crystal  symmetry  system  functional  remark  result
CH$_{3}$OH* → CH$_{2}$OH* + H* step on the (211) facet of Ir precovered with 1.6 hfac per nm²  -  1.82 nm² cell, hfac: hexafluoroacetylacetonate  optB88-vdW//rev-vdW-DF2  not checked against measurements  reaction energy (each species adsorbed separately) -0.39 eV
alpha-Al$_{2}$O$_{3}$  R-3c, No. 167  Y–Y defect pair (Y$_\text{Al}$–Y$_\text{Al}$), charge -1, spin 1/2, about C1 symmetry, nucleus: O with 3 Al at 1.81 to 2.04 Å and 1 Y at 2.26 Å, 3.09 Å from the atom with the most spin  r2SCAN on HSE06 geometries  -  quadrupole coupling eQVzz/h of ¹⁷O 3.54 MHz; net spin on the atom (in its Voronoi cell) 0.057 electrons
SiC  F-43m, No. 216  substitutional Si on the C site at the C core of a Lomer dislocation, Burgers vector 1/2⟨110⟩, line along ⟨110⟩, glide plane (001), core structure: 5/7 ring, one defect per 12.3 Å of line  r2SCAN  this method missed its lab check in Si; the crystal between the cell's cores is strongly sheared  binding energy to the dislocation (positive if they attract, charge 0) 2.19 eV; binding energy to the dislocation (positive if they attract, charge +1) 2.34 eV
SiH3(NMe2) adsorbed on AlN(0001), with three F for every four top Al atoms  -  coverage 1.00 per nm², intact  r2SCAN+rVV10  not checked against measurements; the slab has an unscreened polarization field; a bond of the surface opens  adsorption energy (negative if bound) -2.20 eV
(-111) surface of monoclinic HfO$_{2}$, hydroxylated with 2.3 terminal and 2.3 bridging OH per nm²  -  reaction O-H* + AlHMe2 → O-AlMe2* + H2 (first ligand exchange), 1.31 nm² cell  transition-state theory on RPBE//r2SCAN+rVV10  r2SCAN+rVV10 missed its lab check on barriers  log10 of the rate constant of crossing the barrier in s⁻¹ (from the adsorbed state, 100 °C) 6.4; log10 of the rate constant of crossing the barrier in s⁻¹ (from the adsorbed state, 200 °C) 8.0; log10 of the rate constant of crossing the barrier in s⁻¹ (from the adsorbed state, 300 °C) 9.0; log10 of the rate constant of crossing the barrier in s⁻¹ (from the adsorbed state, 400 °C) 9.7
metathesis reaction RuCl₄ + Al(C₂H₅)₃ → Ru(C₂H₅)Cl₃ + Al(C₂H₅)₂Cl in the gas phase  -  -  ωB97X-D3(BJ)  -  Al-Cl distance (new bond in the second product) 2.11 Å; Al-Cl Mayer bond order (new bond in the second product) 1.14; Hirshfeld charge on the Al in the second product 0.56 e
wurtzite GaN  P63mc  Mg on Ga's site next to Si on Ga's site, charge 0, C1 symmetry, local vibrational mode: the 7th highest of 9, in a phonon gap  r2SCAN  -  share of the mode's kinetic energy (on the defect's Si) 0.31; share of the mode's kinetic energy (on a nearby Mg) 0.20; share of the mode's kinetic energy (on an N 1.74 Å from the defect's Si) 0.09; share of the mode's kinetic energy (on an N 1.79 Å from the defect's Si, the higher in share of 2 such) 0.05; share of the mode's kinetic energy (on an N 1.78 Å from the defect's Si) 0.05; share of the mode's kinetic energy (on an N 1.79 Å from the defect's Si, the lower in share of 2 such) 0.05
bare W(100)  -  one impact of a neutral 25 eV He atom, incident along the normal, on a line that passes 0.90 Å from W at the top and 1.31 Å from W 1.5 Å below the top, slab at 0 K, depths below the host's highest atom, negative above it  r2SCAN molecular dynamics  one trajectory, not a mean  depth of the projectile (at 311.8 fs) 6.47 Å